{"compound": "Re2O5N", "space_group": "P4/mmm", "method": "DFT (r2SCAN)", "magnetization M [μB/atom]": 0.00}